Computed values

Crystal & Case & Theory & Remark & Equilibrium trap charge state with EF at Ev of Si [e] & Stable charge q with the Fermi energy at the bottom of the Si conduction band [e] \\
\hline
H_i in the interfacial region of HfSiO4 on Si(001) & 0.1 Å into the amorphous HfSiO4 from interface 2, the lower (001) face of Si against HfSiO4, bonded to 2 Si at charge +1, bonded to 1 Si at charge -1 & r²SCAN & one site in one model; shallow levels aren't counted & 1 & -1 \\